{"compound": "Fe-Au compound FeAu₅", "space_group": "P6̄2m, no. 189", "method": "r2SCAN", "R(450 nm) [%]": 57, "R(550 nm) [%]": 55, "R(633 nm) [%]": 66, "R(650 nm) [%]": 66}
{"compound": "Au-Mn-In compound Au₂MnIn", "space_group": "Fm3̄m, no. 225", "method": "r2SCAN", "magnetization M [Bohr magnetons per atom]": 1.07}
{"compound": "C₂₇H₂₄FeN₂", "space_group": "P1, no. 1", "method": "r²SCAN + spin-orbit coupling", "magnitude of the valence-band spin splitting [meV]": 0.00, "conduction band spin-splitting energy [meV]": 0.00}
{"compound": "sodium neodymium yttrium sulfide (Na₃Nd₂YS₆)", "space_group": "C2/m, no. 12", "method": "r2SCAN", "remark": "4f levels left out", "energy above hull (E_hull) [meV per atom]": 4, "calculated density [g/cc]": 3.70}